Simulation summary

tetragonal Cu2 P2 Si1 in #122 by HSE06 => calculated E_gap 0.0 eV
tetragonal N1 O1 Y2 in #141 by r²SCAN => calculated E_gap 0.0 eV
hexagonal B3 N1 O11 Si4 in #174 by r²SCAN => calculated E_gap 4.9 eV
Ba7Cd2Zn4Hf4O21 in C2/m by DD-RSH-CAM with spin-orbit coupling => calculated E_gap 3.6 eV